Calculated properties

ordered Hg0.125Cd0.875Te (F-43m) by r2SCAN+rVV10 -> density 6.02 g/cm³, energy above the convex hull of competing phases 2 meV atom⁻¹, cohesive energy (E_coh) 2.35 eV atom⁻¹
BaLa2MnS5 (I4/mcm) by r2SCAN -> density 4.71 g/cm³, energy above the convex hull of competing phases -16 meV atom⁻¹, cohesive energy (E_coh) 5.32 eV atom⁻¹
Li5Fe5Cr2O12 (C2) by r2SCAN -> density 4.75 g/cm³, cohesive energy (E_coh) 4.98 eV atom⁻¹
orthorhombic FeGaO3 (Pna21) by r2SCAN -> density 5.55 g/cm³, energy above the convex hull of competing phases 17 meV atom⁻¹, cohesive energy (E_coh) 5.08 eV atom⁻¹ [measured: density 5.53 g/cm³ (orthorhombic, single crystal, X-ray density, Ga(2-x)Fe(x)O3 with x near 1, X-ray diffraction)]
OTi3Zn (Pm-3m) by r2SCAN -> density 5.47 g/cm³, energy above the convex hull of competing phases 66 meV atom⁻¹, cohesive energy (E_coh) 4.91 eV atom⁻¹, DOS(EF) 0.40 per eV per atom
C15 Co2Lu by r2SCAN -> density 11.09 g/cm³, energy above the convex hull of competing phases -22 meV atom⁻¹, cohesive energy (E_coh) 4.79 eV atom⁻¹, DOS(EF) 1.10 per eV per atom
Co5Mn (Cmmm) by r2SCAN -> density 8.52 g/cm³, energy above the convex hull of competing phases 6 meV atom⁻¹, cohesive energy (E_coh) 4.55 eV atom⁻¹, DOS(EF) 0.80 per eV per atom
Tb2NiMnO6 (P21/c) by r2SCAN+U -> density 8.03 g/cm³, energy above the convex hull of competing phases -49 meV atom⁻¹
orthorhombic BaO3Pb by r2SCAN -> density 8.26 g/cm³, energy above the convex hull of competing phases -30 meV atom⁻¹, cohesive energy (E_coh) 4.59 eV atom⁻¹ [measured: BaO3Pb (perovskite type): density 8.352 g/cm³ (X-ray cell volume)]
AlCuSeTe (I212121) by r2SCAN+rVV10 -> density 5.11 g/cm³, energy above the convex hull of competing phases 26 meV atom⁻¹, cohesive energy (E_coh) 3.81 eV atom⁻¹
BeS5Zn4 (I-4m2) by r2SCAN+rVV10 -> density 3.91 g/cm³, energy above the convex hull of competing phases 21 meV atom⁻¹, cohesive energy (E_coh) 3.61 eV atom⁻¹
AsCF5N2OS2 (P21/c) by r2SCAN -> density 2.70 g/cm³, energy above the convex hull of competing phases 174 meV atom⁻¹, cohesive energy (E_coh) 3.94 eV atom⁻¹
AlSiTe3 (R-3) by r2SCAN -> density 4.78 g/cm³, energy above the convex hull of competing phases 8 meV atom⁻¹, cohesive energy (E_coh) 3.35 eV atom⁻¹
ScAlCO (R-3m) by r2SCAN+rVV10 -> density 3.59 g/cm³, energy above the convex hull of competing phases 15 meV atom⁻¹, cohesive energy (E_coh) 6.58 eV atom⁻¹
Cr6O11 (P-1) by r2SCAN+U+rVV10 -> density 4.98 g/cm³, energy above the convex hull of competing phases 14 meV atom⁻¹, DOS(EF) 0.27 per eV per atom
Ca2Li3N3Ni3 (Pmmm) by r2SCAN -> density 3.51 g/cm³, energy above the convex hull of competing phases 67 meV atom⁻¹, cohesive energy (E_coh) 3.90 eV atom⁻¹, DOS(EF) 0.17 per eV per atom
N3SrW (P1) by r2SCAN -> density 7.25 g/cm³, energy above the convex hull of competing phases 51 meV atom⁻¹, cohesive energy (E_coh) 5.65 eV atom⁻¹
thortveitite-type As2Mn2O7 by r2SCAN+U -> density 4.41 g/cm³, energy above the convex hull of competing phases -8 meV atom⁻¹
BaCl6Rb2 (P-1) by r2SCAN+rVV10 -> density 3.10 g/cm³, energy above the convex hull of competing phases 39 meV atom⁻¹, cohesive energy (E_coh) 3.36 eV atom⁻¹
popovite (As2Cu5O10) by r2SCAN+U -> density 5.13 g/cm³, energy above the convex hull of competing phases 14 meV atom⁻¹
B3Mo3Ni (Cmcm) by r2SCAN -> density 8.78 g/cm³, energy above the convex hull of competing phases -3 meV atom⁻¹, cohesive energy (E_coh) 6.24 eV atom⁻¹, DOS(EF) 0.35 per eV per atom
monoclinic Cl3CsSn (P21/c) by r2SCAN+rVV10 -> density 3.59 g/cm³, energy above the convex hull of competing phases -15 meV atom⁻¹, cohesive energy (E_coh) 3.36 eV atom⁻¹ [measured: density 3.45 g/cm³ (monoclinic, single crystal, directly measured density)]
Ru3V (P63/mmc) by r2SCAN -> density 10.94 g/cm³, energy above the convex hull of competing phases 73 meV atom⁻¹, cohesive energy (E_coh) 6.00 eV atom⁻¹, DOS(EF) 1.25 per eV per atom
La3Mg4Sn4 (Immm), spin polarization neglected by r2SCAN -> density 5.39 g/cm³, cohesive energy (E_coh) 3.51 eV atom⁻¹, DOS(EF) 0.534 per eV per atom
Ga2Te5 (I4/m) by r2SCAN+rVV10 -> density 5.87 g/cm³, energy above the convex hull of competing phases -15 meV atom⁻¹, cohesive energy (E_coh) 2.94 eV atom⁻¹ [measured: density 5.85 g/cm³ (tetragonal, single crystal, directly measured density)]
CoGa6Sn2 (Amm2), spin polarization neglected by r2SCAN -> density 7.08 g/cm³, cohesive energy (E_coh) 3.11 eV atom⁻¹, DOS(EF) 0.325 per eV per atom
B2 PdCu (Pm-3m) by r2SCAN -> density 10.67 g/cm³, energy above the convex hull of competing phases -15 meV atom⁻¹, cohesive energy (E_coh) 4.12 eV atom⁻¹, DOS(EF) 0.55 per eV per atom
B4Co2V (Immm) by r2SCAN+rVV10 -> density 6.58 g/cm³, energy above the convex hull of competing phases -4 meV atom⁻¹, cohesive energy (E_coh) 6.26 eV atom⁻¹, DOS(EF) 0.30 per eV per atom
Al2MgN4Si (Pmn21) by r2SCAN -> density 3.21 g/cm³, energy above the convex hull of competing phases 4 meV atom⁻¹, cohesive energy (E_coh) 5.59 eV atom⁻¹
BaCu2Mg2 (C2/m) by r2SCAN -> density 4.21 g/cm³, energy above the convex hull of competing phases 57 meV atom⁻¹, cohesive energy (E_coh) 2.70 eV atom⁻¹, DOS(EF) 0.60 per eV per atom
Mn2Pt5Ga (Cmmm) by r2SCAN -> density 16.11 g/cm³, energy above the convex hull of competing phases -30 meV atom⁻¹, cohesive energy (E_coh) 5.37 eV atom⁻¹, DOS(EF) 0.28 per eV per atom
CoEr2Re3 (P63/mmc) by r2SCAN -> density 15.04 g/cm³, energy above the convex hull of competing phases 36 meV atom⁻¹, DOS(EF) 0.69 per eV per atom